DFT results

gas-phase reaction SiMe(NMe2)3 → Si(NMe2)3 + Me
functional: ωB97M-V//PBE0-D3(BJ)
bond dissociation enthalpy at 298 K: 397.6 kJ/mol
Gibbs energy of reaction at 298 K and 1 bar: 345 kJ/mol
Gibbs energy of reaction at 500 K and 1 bar: 309 kJ/mol
Gibbs energy of reaction at 700 K and 1 bar: 273 kJ/mol

LiRh2Si2 [P4/mbm], r2SCAN structure
functional: PBEsol
product ρλ of resistivity and mean free path (constant mean free path, along a): 19.0 ×10⁻¹⁶ Ω m²
product ρλ of resistivity and mean free path (constant mean free path, along c): 17.4 ×10⁻¹⁶ Ω m²
product ρλ of resistivity and mean free path (constant mean free path, from the conductivity's mean over directions): 18.4 ×10⁻¹⁶ Ω m²

Ru + In system (two neutral atoms in free space), minimum-energy electronic state among those found
functional: scalar-relativistic r2SCAN
energy of the next electron configuration found above the lowest (0.35 Å apart): 0.49 eV
energy of the next electron configuration found above the lowest (0.4 Å apart): 0.47 eV
energy of the next electron configuration found above the lowest (0.45 Å apart): 0.10 eV
energy of the next electron configuration found above the lowest (0.5 Å apart): 0.11 eV
energy of the next electron configuration found above the lowest (1.1 Å apart): 0.87 eV
energy of the next electron configuration found above the lowest (1.2 Å apart): 0.82 eV

single Rh adatom at a B-type step on Rh(111) with In in every other edge site
functional: r2SCAN+rVV10
remark: the adatom is metastable, as it's lower once it enters or rearranges the surface; the slab's magnetism may be an artefact; the added element's arrangement is assumed
energy at the step's foot relative to the terrace: -0.877 eV

cyclo-[C(CH2CH3)CH2CH2CH2CH2] on Si-terminated CoSi2(111)
functional: optB88-vdW//rev-vdW-DF2
remark: the same calculation in rev-vdW-DF2 missed its lab check
formation energy (against CH4(g) and H2(g)): 4.43 eV

Si-Si cleavage step of a-Si etching by aqueous OH⁻ (modeled at SiH2-SiH2 in the ring cluster SiH2(SiH2)3), microsolvated by 3 additional H2O, c(etchant) = 1 mol/L, direct path without an adduct
functional: DLPNO-CCSD(T)/CBS//B3LYP-D4 plus ωB97M-V/SMD solvation
remark: this method missed its lab check
Gibbs energy of the reactant complex relative to the separated reactants (25 °C): 37.2 kJ/mol
Gibbs energy of the first transition state relative to the separated reactants (Si-O forms and Si-Si breaks, 25 °C): 57.4 kJ/mol
Gibbs energy of the intermediate relative to the separated reactants (with the bond broken and a new group on the center, 25 °C): -18.1 kJ/mol
Gibbs energy of the second transition state relative to the separated reactants (H transfer, 25 °C): -5.6 kJ/mol
Gibbs energy of the product complex relative to the separated reactants (25 °C): -120.9 kJ/mol

reaction Ti(CH3)Cp2* → Ti(CH3)(Cp)* + (Cp)* on Al-terminated Al3Ti(110)
functional: rev-vdW-DF2
remark: this method missed its lab check; DFT didn't follow the whole path
activation barrier from the adsorbed reactant: 1.26 eV

interstitial H inside the layer in free-standing monolayer 2H-MoTe2
functional: r2SCAN+rVV10
remark: not checked against measurements
binding energy of the free neutral atom to the sheet (positive if bound): 1.64 eV

β-Si3N4, C_{i} center, charge 0, spin 1, about Cs symmetry, nucleus: N with 3 Si at 1.72 to 1.74 Å, 4.03 Å from the atom with the most spin, mean of 2 alike
functional: PBEsol on HSE06 geometries
isotropic ¹⁴N hyperfine coupling a: 1.12 MHz
axial ¹⁴N hyperfine coupling b (A∥ = a + 2b): 0.53 MHz
quadrupole coupling eQVzz/h of ¹⁴N: -2.10 MHz
net spin on the atom (in its Voronoi cell): 0.018 electrons

clean W(110), ordered monolayer of the phosphonic acid C12H27O3P (R-PO(OH)2 → RPO3* + H2, R = dodecyl), grafting density 4.72 molecules/nm², 1 per simulation cell
functional: rev-vdW-DF2
remark: this kind of calculation missed its lab check; such tilts were far too large
tilt of the tails from the surface normal: 34 degrees

PdBi2 [I4/mmm], r2SCAN structure
functional: r2SCAN + Boltzmann transport with a constant relaxation time
remark: this method missed its lab check on Hall coefficients for a constant mean free path; without dispersion, so weakly bound layers or chains may lie too far apart; the lattice has imaginary phonons at 295 K in one or more functionals
ordinary weak-field Hall coefficient at 295 K (negative if electron-like) (field along a): -1.01 ×10⁻¹⁰ m³/C
ordinary weak-field Hall coefficient at 295 K (negative if electron-like) (field along c): -1.77 ×10⁻¹⁰ m³/C
ordinary weak-field Hall coefficient at 295 K (negative if electron-like) (averaged over directions): -1.26 ×10⁻¹⁰ m³/C

the aqueous cleavage of the Si-C bond of Si(OH)3-CH3 (a cluster model of a low-k organosilicate) by water (helped by ethylenediamine), 3 further explicit waters, etchant at 1 mol/L, associative path
functional: PBE0-D3(BJ)/SMD//B3LYP-D4
remark: this method missed its lab check
Gibbs energy of the reactant complex relative to the separated reactants (25 °C): 3.4 kJ/mol
Gibbs energy of the first transition state relative to the separated reactants (Si-O forms and H transfer, 25 °C): 58.9 kJ/mol
Gibbs energy of the intermediate relative to the separated reactants (adduct, 25 °C): 55.3 kJ/mol
Gibbs energy of the second transition state relative to the separated reactants (Si-C breaks and H transfer, 25 °C): 151.0 kJ/mol
Gibbs energy of the product complex relative to the separated reactants (25 °C): -86.9 kJ/mol

LuCuAs2 [P4/nmm], at the r2SCAN equilibrium geometry
functional: r2SCAN + SOC
mean Fermi velocity: 11.7 ×10⁵ m/s

polar orthorhombic (Pca21) Hf0.5Zr0.5O2 with Ti on 12.5% of the cation sites, 0 GPa, Hf14Zr14Ti4O64 quasirandom supercell, single configuration, single domain, 1-axis on the long axis, 3-axis on the polarization vector as defined from cubic fluorite
functional: LDA
remark: not checked against measurements; functionals disagree widely
piezoelectric constant d33,f of a clamped film (along c): -4.92 pm/V

amorphous multicomponent oxide with In, Ga and Zn cations in a mole ratio of 3:1:2, In atom (bonded to 5 O; to 6 O without the defect; 3.79 Å from the defect) at an O vacancy holding two H (charge +2; as one H on metal and a hydroxyl; the missing O was bonded to 1 In, 1 Ga and 2 Zn; nearest metals Zn at 1.7 Å, Ga at 2.0 Å, Zn at 2.1 Å, In at 3.0 Å and Ga at 3.4 Å)
functional: r²SCAN
remark: such values missed their lab check, which had only other elements; a learned potential made the glass; includes a lasting rearrangement of the glass; the sign means little, as η is near 1
quadrupole coupling C_Q of ¹¹⁵In: 196 MHz
field-gradient asymmetry η: 0.99

aqueous germanium–germanium bond oxidation in the GeH(OH)2–GeH3 cluster model of Ge with HO2⁻ as the oxidant, multistep oxidation in 1 M etchant with 3 extra explicit solvent waters
functional: ωB97M-V/SMD//B3LYP-D4
remark: this method missed its lab check; probably too high, as this functional overestimates saddles with a long O-O bond
Gibbs energy of the second transition state relative to the separated reactants (Ge-O forms, Ge-Ge breaks, O-O breaks and H transfer, 25 °C): 83.7 kJ/mol

CHCHO* + O* → CCHO* + OH* on Mo(321)
functional: harmonic transition-state theory on RPBE//rev-vdW-DF2
log10 of the forward rate constant in s⁻¹ (200 °C, per site at unit coverages): 0.4
log10 of the forward rate constant in s⁻¹ (300 °C, per site at unit coverages): 2.6
log10 of the forward rate constant in s⁻¹ (400 °C, per site at unit coverages): 4.1
log10 of the backward rate constant in s⁻¹ (300 °C, per site at unit coverages): 3.4

Ir(CH2CHCH2)(CO)3/Ir(211)
functional: detailed balance with unit sticking on r2SCAN+rVV10//rev-vdW-DF2
remark: the same calculation in rev-vdW-DF2 missed its lab check on binding energies; some starts fell apart, so it may be short-lived
log10 of the desorption rate constant in s⁻¹ (200 °C): -30.2
log10 of the desorption rate constant in s⁻¹ (300 °C): -21.5
log10 of the desorption rate constant in s⁻¹ (400 °C): -15.3

Sm-doped polar orthorhombic HfO2 (Pca2₁) with Sm on 12.5% of cation sites and charge-compensating vacancies on 3.12% of O sites, 0 GPa, Hf28Sm4O62 quasirandom supercell, single configuration
functional: HSE06
remark: not checked against measurements
lattice constant a: 5.281 Å
lattice constant b: 5.087 Å
lattice constant c: 5.142 Å

the gas-phase dissociation MoO2(OMe)2⁺ → MoO(OMe)2 + O⁺
functional: ωB97M-V//ωB97X-D3(BJ)
remark: not checked against measurements; a ground state's spin is unsure
dissociation energy at 0 K: 9.92 eV

polar orthorhombic (Pca21) Hf0.5Zr0.5O2 with Ge on 6.25% of the cation sites, (001) film at 0% biaxial strain, one quasi-random Hf15Zr15Ge2O64 cell, uniform polarization reversal with the polar and spacer layers swapping roles
functional: LDA
remark: the same calculation in r2SCAN+rVV10 missed its lab check; real films switch at far lower fields
intrinsic coercive field from the path's steepest slope (forward): 9.5 MV/cm
intrinsic coercive field from the path's steepest slope (backward): 8.8 MV/cm

bixbyite In2O3 [Ia-3], Co on In's site, in its lowest form at each charge
functional: HSE06
remark: the supercell may bias an open shell's anisotropy; not checked against measurements
lowest principal value of the elastic dipole (positive if it expands the crystal) (charge +1, Fermi level at the valence band top): -14.1 eV
middle principal value of the elastic dipole (positive if it expands the crystal) (charge +1, Fermi level at the valence band top): -14.1 eV
highest principal value of the elastic dipole (positive if it expands the crystal) (charge +1, Fermi level at the valence band top): -10.2 eV

parallel bilayer of PtS2 on H-MoTe2 in AbA CaB stacking, registry given bottom first, anions in caps, strained to a shared lattice constant a
functional: optB86b-vdW
remark: not checked against measurements
electrostatic potential step (vacuum above minus below): -270.2 mV
interlayer shear mode of rigid layers: 16.1 cm-1
interlayer breathing mode of rigid layers: 26.9 cm-1

2×1-reconstructed Si(001), otherwise Cl-terminated, reaction SiCl2(g) → SiCl2* (addition to dangling bonds; the Si atom bridges the two sites) at the two atoms of one dimer (bare Si and bare Si), 2.36 nm² surface cell
functional: r2SCAN+rVV10
length of the new Si-Si bond in the product (shorter of two): 2.33 Å
length of the new Si-Si bond in the product (longer of two): 2.33 Å